indium(III) arsenide, substitutional hydrogen impurity at the arsenic site (H(As)), neutral, H relaxed off the site, like an interstitial beside a vacancy by DFT-r2SCAN -> H–In distance for the 2 nearest In atoms among the neighbors of H and of its initial site 2.03 Å, H···In contact distance for the 3rd to 4th closest of the In atoms adjacent to H or to its site before relaxation 3.36 Å